crystal, space group, system, theory, remark, result, experimental value
CoFe2Mn2(11-20) surface, "R3m, #160", 7.3 Å thick, PBEsol, doubtful, net magnetic moment 0.71 μB per atom, -
Fe4Ge2Hf(100) surface, "P4_2/mnm, #136", 10.4 Å thick, HSE12s, -, work function 4.52 eV, -
AgB2Ba2O6, "C2/m, #12", "Ge_B, on 1 of 6 sublattice sites", rMS-RPBEl, "doubtful: the average over energy may be far from the value at the Fermi level itself, and can even change the other way", density of states within about 0.4 eV of the Fermi level 0.125 states/eV per atom, -
Li2CuRhO4, P2/m, "neutral Li vacancy (6-fold site), 32-atom cell", r²SCAN, -, mean outward shift of the defect site's first shell of neighbours 0.091 Å; largest shift of a host atom 0.213 Å, -
Br3Cl3N2Y4, "Cm, #8", -, PBEsol, -, formation energy -2.13 eV per atom, -
CaCo2P2, "P3_221, #154", -, PBE0, -, theoretical widest gap near the Fermi level 1.363 eV; theoretical gap between filled and empty levels 1.363 eV, -
ThCr2Si2-type TbFe2Ge2, I4/mmm, "(100) surface, 5.9 Å film", PBEsol, -, mean distance to the nearest neighbour 2.405 Å; distance between the film's outermost nuclei 4.401 Å; shortest distance between two atoms 2.220 Å, -
B2Mo2V, "P4/mbm, #127", -, HSE06, -, density of states within about 0.2 eV of the Fermi level 0.333 states/eV per atom, -
Mg2PtSr, "R3m, #160", -, r²SCAN, -, density of states within about 0.4 eV of the Fermi level 0.547 states/eV per atom, -
MgSbSe2I, C2/m, -, PET-OMat-S (machine-learned potential), -, formation energy -0.73 eV per atom, -
In4N2PSb, "P1, #1", -, PET-MAD-S 1.6 (machine-learned potential), -, volume 22.1 Å³ per atom, -
Pd5SnSi, P4/mmm, "Zn substituting for Si, 1 in 4", r²SCAN, -, density of states within about 0.4 eV of the Fermi level 0.252 states/eV per atom, -
AgCuScY, "F-43m, #216", -, SevenNet-l3i5 (machine-learned potential), -, shear modulus (Hill average) 21.16 GPa; Young's modulus (Hill average) 57.68 GPa; elastic constant C11 95.65 GPa; elastic constant C12 57.57 GPa; elastic constant C44 22.70 GPa; Poisson's ratio (Hill average) 0.363, -
AuBi2Mg6(10-10) surface, "P-62m, #189", 13.2 Å thick, SCAN+rVV10, -, density of states within about 0.2 eV of the Fermi level 0.165 states/eV per atom, -
Cl2GeY2, "R-3m, #166", "freestanding sheet, thickness of 3 layers", r²SCAN+D3(BJ), -, electron affinity 4.08 eV, -
AgCa2In, "Fm-3m, #225", "Au_Ag, on 1 of 8 sublattice sites", PBEsol, -, density of states within about 0.4 eV of the Fermi level 0.628 states/eV per atom, -
Mg2NiSi, "P6_3/mmc, #194", -, HSE06, -, density of states within about 0.4 eV of the Fermi level 0.249 states/eV per atom, -
SrBi2Al2O7, R32, "Si substituting for Bi, 1 in 8", r²SCAN, -, theoretical widest gap near the Fermi level 1.856 eV; theoretical gap between filled and empty levels 1.856 eV, -
Sc3Ga2N5, Immm, -, r²SCAN+D3(BJ), -, volume 10.6 Å³ per atom, -
V, Im-3m, "(111) surface, 3.4 Å film", HSE06, doubtful, work function 4.16 eV, V (Im-3m): work function 4.12 eV (thermionic)
GaInLaY(110) surface, "P4mm, #99", 5.2 Å thick, LDA, -, density of states within about 0.2 eV of the Fermi level 0.945 states/eV per atom, -
CuGa2Ir4Ni, "P4/mmm, #123", -, PBEsol, -, density of states within about 0.4 eV of the Fermi level 0.896 states/eV per atom; spin polarisation near the Fermi level -6.64 %; largest spin moment on one atom 0.698 μB, -
Ge2Si5(100) surface, "C2/m, #12", H-capped slab of thickness 15.7 Å, PBEsol, -, ionization potential 4.57 eV, -
CrF6La(001) surface, "Fm-3m, #225", 4.2 Å thick, PBEsol+U, -, net magnetic moment 0.38 μB per atom, -
Ba2Fe2O9SnSr, "P-3m1, #164", -, HSE06, -, volume 12.6 Å³ per atom, -
N5Ti3Zr2(010) surface, "Immm, #71", 8.8 Å thick, HSE06, doubtful: it includes the strain energy of another functional's geometry, surface energy 1.46 J/m², -
Cd3S5Zn2(100) surface, "C2, #5", 17.9 Å thick, HSE06, -, theoretical band gap 2.00 eV, -
Pd2As, Cc, "neutral Pd-on-As antisite (8-fold site), 36-atom cell", SOGGA, -, density of states within about 0.4 eV of the Fermi level 0.481 states/eV per atom, -
CoSi4, "P3_121, #152", "neutral V_Si (site 3 of 3), supercell of 30 atoms", LDA, "doubtful: the average over energy may be far from the value at the Fermi level itself, and can even change the other way", density of states within about 0.4 eV of the Fermi level 0.277 states/eV per atom, -
Al5Co4Mn, "P4/mmm, #123", -, MACE-MPA-0 (machine-learned potential), -, lowest optical phonon at the zone centre (negative if imaginary) 99.02 cm⁻¹, -
KSnH, P21/m, "(010) surface, 9.2 Å film", PBEsol, -, ionization potential 3.09 eV, -
HgZnSe2, Pmn21, "neutral Zn vacancy, 32-atom cell, from the pure elements", LDA, doubtful: it includes the strain energy of another functional's geometry, formation energy 2.92 eV, -